Simulation summary

Crystal  Space group  System  Method  Orientation-averaged phonon thermal conductivity at 300 K from r²SCAN Boltzmann transport calculations [W/(m K)]  300 K lattice thermal conductivity (LTC) in the lowest-κ direction from r2SCAN Boltzmann transport calculations [W/(m K)]  Ratio of maximum to minimum directional lattice thermal conductivity at 300 K from the Boltzmann transport equation with the r2SCAN functional  r2SCAN BTE mode-averaged phonon linewidth normalized by frequency at 300 K [%]  r2SCAN BTE coherent share of κ_lat at 300 K [%]  Direction-averaged κL (r2SCAN, 300 K, 20 nm grains) [W/(m K)]
orthorhombic magnesium aluminum rhodium oxide MgAlRhO4  #74  temperature: 300, grain: 20  Boltzmann equation in r²SCAN  46.12  40.16  1.31  0.55  0.78  9